TASK gives trigonal PbZnNCl [P3m1] (-1.5% equibiaxial strain in (0001)) a theoretical minimum vertical band gap of 3.033 eV. HSE06+D3(BJ) gives BiSbSeTe2 [P21/m] (+2.4% biaxial strain in the (010) plane) a theoretical minimum vertical band gap of 0.635 eV. PBE gives orthorhombic Sc3InN4 (scandium indium nitride) [Pmmm] (sheared by +3% between the [100] and [010] axes) a theoretical minimum vertical band gap of 0.639 eV. PBEsol predicts that stephanite (Ag5SbS4) has a theoretical minimum vertical band gap of 0.630 eV. As measured, it has a band gap of 1.6 eV (stephanite).